First-principles data

InGa5P2As4 (No. 6), +2.4% biaxial strain in the (001) plane, other dimensions held | hybrid DFT (HSE06) | calculated band-gap energy 0.97 eV
ordered Ba0.5Sr0.5ZrO3 (No. 123) | PBEsol+U | calculated band-gap energy 3.09 eV